Simulation summary

r2SCAN+rVV10 gives the reaction Hf(NMe2)4 → C8H23HfN4* + H* (by C-H scission; Hf(NMe2)4 = tetrakis(dimethylamido)hafnium) at a full inhibitor layer of (tert-butyl)(dimethylamino)dimethylsilane (bound by SiMe2(tBu)(NMe2) → SiC8H20N* + ½ H2; 2.0 per nm²) on clean (110) surface of tungsten (1.48 nm² cell) (remark: not checked against measurements; a product has no bond to the surface, and might desorb; the inhibitors move aside, over an unknown barrier) an energy of the adsorbed products relative to the separated reactants of 1.09 eV.
rev-vdW-DF2//r2SCAN+rVV10 predicts that the reaction [C2H4S2]H* + Ru(EtCp)2 → [C2H4S2]Ru(EtCp)* + EtCpH (Ru(EtCp)2 = bis(ethylcyclopentadienyl)ruthenium) at a full inhibitor layer of 1,2-ethanedithiol (bound by ethanedithiol → C2H5S2* + ½ H2; 6.1 per nm²), less one molecule per cell, on clean (111) surface of copper (1.48 nm² cell) (remark: not checked against measurements; a higher saddle may lie on the way; an unconfirmed saddle; the reference layer relaxed to a lower form) has a transition-state energy relative to the separated reactants of 0.62 eV and a ΔE‡ (from the adsorbed state) of 1.37 eV.
transition-state theory on rev-vdW-DF2//r2SCAN+rVV10 gives the reaction [C8H17S]* + HfCp(NMe2)3 → NMe2* + [C8H17S]Hf(C5H5)(NMe2)2 (HfCp(NMe2)3 = (cyclopentadienyl)tris(dimethylamido)hafnium) at a full inhibitor layer of 1-octanethiol (bound by OctSH + OH* → C8H17S* + H2O; 4.2 per nm²) on amorphous HfO₂ with 6.7 OH/nm² (1.19 nm² cell, gas at 10 Pa) (remark: not checked against measurements; from a constrained structure, not a true saddle; one patch of a glass that a learned potential made; with estimated vibrations) an Arrhenius activation energy at 250 °C, relative to the adsorbed state of 4.55 eV, a log10[k(250 °C)/s⁻¹] for the adsorbed precursor state reacting of -35.7 and a log10 of the reactive sticking probability at 250 °C of -49.8.
rev-vdW-DF2//r2SCAN+rVV10 predicts that the reaction Ru(acac)3 → Ru(acac)2* + acac* (Ru(acac)3 = tris(acetylacetonato)ruthenium) at a full inhibitor layer of bis(dimethylamino)dimethylsilane (bound by SiMe2(NMe2)2 → SiC6H17N2* + ½ H2; 1.9 per nm²), less one molecule per cell, on clean (0001) surface of ruthenium (1.57 nm² cell) (remark: not checked against measurements; the top may be a constrained point on the way into the layer) has a transition-state energy relative to the separated reactants of 0.43 eV and a ΔE‡ shift of the TS level by the inhibitor (inhibited − uninhibited, best site on each) of 3.56 eV.
r2SCAN+rVV10 predicts that the reaction [C4H10O3P]* + Mo(CO)6 → [C4H10O3P]Mo(CO)5* + CO at a full inhibitor layer of butylphosphonic acid (bound by BuPO3H2 → PC4H10O3* + ½ H2; 5.6 per nm²), less one molecule per cell, on bare TiN(100) (1.78 nm² cell) (remark: not checked against measurements; from a constrained structure, not a true saddle) has a transition-state energy relative to the separated reactants of 3.25 eV.
optB88-vdW//r2SCAN+rVV10 gives the reaction O-H* + Ru(EtCp)2 → O-Ru(EtCp)* + EtCpH (Ru(EtCp)2 = bis(ethylcyclopentadienyl)ruthenium) at a full inhibitor layer of (dimethylamino)trimethylsilane (bound by SiMe3(NMe2) + H* → SiC3H9* + C2H7N; 2.8 per nm²) on OH-terminated wurtzite ZnO(0001) with a bridging hydroxyl density of 5.6 nm⁻² (1.44 nm² cell) (remark: not checked against measurements; from a constrained structure, not a true saddle; the polar slab has an unscreened field) a transition-state energy relative to the separated reactants of 4.20 eV, a ΔE‡ (from the adsorbed state) of 4.86 eV and a ΔE‡ shift of the TS level by the inhibitor (inhibited − uninhibited, best site on each) of 3.60 eV.
transition-state theory on ωB97M-V//r2SCAN+rVV10 gives bis(2,4-dimethylpentadienyl)ruthenium adsorbed on amorphous Al2O3 with 7.2 OH per nm² (2.22 nm² cell) (remark: not checked against measurements; one patch of a glass that a learned potential made; the slab has a lower form) an Arrhenius desorption activation energy of the intact molecule at 250 °C of 1.11 eV, a 150 °C rate constant for desorption as the intact molecule, as log10(k/s⁻¹) of 4.5, a 250 °C rate constant for desorption as the intact molecule, as log10(k/s⁻¹) of 7.1, a 350 °C rate constant for desorption as the intact molecule, as log10(k/s⁻¹) of 8.8 and a 450 °C rate constant for desorption as the intact molecule, as log10(k/s⁻¹) of 10.0.
rev-vdW-DF2//r2SCAN+rVV10 gives the reaction O-H* + Ru(EtCp)2 → O-Ru(EtCp)* + EtCpH (Ru(EtCp)2 = bis(ethylcyclopentadienyl)ruthenium) at a full inhibitor layer of phenylphosphonic acid (bound by PhPO3H2 + OH* → PC6H6O3* + H2O; 3.4 per nm²), less one molecule per cell, on amorphous SiO2 with 4.1 OH per nm² (1.45 nm² cell) (remark: not checked against measurements; from a constrained structure, not a true saddle; one patch of a glass that a learned potential made; the slab has a lower form) a transition-state energy relative to the separated reactants of 1.79 eV and a ΔE‡ (from the adsorbed state) of 2.54 eV.
r2SCAN+rVV10 predicts that bis(hexafluoroacetylacetonato)copper adsorbed on amorphous Si₃N₄ film surface with NH₂ and NH site densities of 4.3 and 4.3 nm⁻², respectively (2.33 nm² cell) (remark: not checked against measurements; a lower, reacted state exists; one patch of a glass that a learned potential made; the slab has a lower form) has a molecular adsorption energy (negative if bound) of -1.72 eV.
transition-state theory on rev-vdW-DF2//r2SCAN+rVV10 gives H2 adsorbed on Si(100)-(2×1), with one H on each dimer atom, carrying the product of MoOCl4 → MoOCl3* + Cl* (opening one of the surface's Si-Si bonds) (1.18 nm² cell) (remark: not checked against measurements; the precursor's own reaction is doubtful) a 250 °C rate constant for desorption as the intact molecule, as log10(k/s⁻¹) of 13.0, a 350 °C rate constant for desorption as the intact molecule, as log10(k/s⁻¹) of 12.9 and a 450 °C rate constant for desorption as the intact molecule, as log10(k/s⁻¹) of 12.9.
r2SCAN+rVV10 gives the reaction Ru(EtCp)* + H2 → RuH* + EtCpH on amorphous Ta₂O₅ surface with an OH density of 4.7 nm⁻² and chemisorbed O-Ru(EtCp)* formed when Ru(EtCp)(dmpd) reacts at O-H* and releases Hdmpd (1.27 nm² cell) (remark: not checked against measurements; a structure isn't fully relaxed; one patch of a glass that a learned potential made; the precursor's own reaction is doubtful; the slab has a lower form) a ΔE_r for non-interacting reactants going to non-interacting products of 4.11 eV.
optB88-vdW//r2SCAN+rVV10 predicts that the reaction O-H* + MoF6 → O-MoF5* + HF (with that O pulled off the surface in the product's settled form) on hydroxylated hexagonal La₂O₃(0001) slab with a surface OH concentration of 10.0 nm⁻² (1.20 nm² cell) (remark: not checked against measurements; the slab has a lower form; the surface has many forms, and lower ones may exist) has a ΔE_r for non-interacting reactants going to non-interacting products of -2.12 eV and a reaction energy between isolated reactants and isolated products, surface annealed of -2.25 eV.
transition-state theory on rev-vdW-DF2//r2SCAN+rVV10 gives the reaction Ru(cymene)(C6H7)* + H2 → Ru(C6H7)(H2)* + cymene (with the co-reactant's H-H bond parted) on Cu2O(100) with 5.6 bridging OH per nm² (a model of copper's native oxide), carrying the product of Ru(cymene)(chd) → C16H21Ru* + H* (by C-H scission, and then H2O leaves to the gas, taking the surface's OH with it) (1.43 nm² cell, gas at 10 Pa) (remark: not checked against measurements; a lower path may exist; crowded by its periodic images; from a constrained structure, not a true saddle; the precursor's own reaction is doubtful; with estimated vibrations) an Arrhenius activation energy at 250 °C, relative to the adsorbed state of 1.61 eV and a log10[k(250 °C)/s⁻¹] for the adsorbed precursor state reacting of -3.1.